According to r2SCAN meta-GGA, an O atom (bonded to 1 In, 1 Ga and 2 Zn; to 1 In, 1 Ga and 1 Zn without the defect; 3.58 Å from the defect) at an O vacancy holding one H (charge -1; as H on metal; the missing O was bonded to 2 In, 1 Ga and 1 Zn; nearest metals Zn at 1.7 Å, Ga at 1.7 Å, In at 2.0 Å, In at 2.3 Å and Zn at 3.2 Å) in amorphous InGaZnO4 (cooled at 3 K/ps) (remark: not checked against measurements; a learned potential made the glass; it may ionize in a larger cell; metals trap two of the electrons, and in HSE06 such forms are almost never as stable as charge +1; without the cell's charged background, about 0.2 eV higher per unit of positive charge; with the core hole its sign may differ) has an initial-state O 1s binding-energy shift (relative to its element's mean in the defect-free film) of 0.49 eV and an initial-state O 1s binding-energy shift (relative to the same atom without the defect) of 0.38 eV.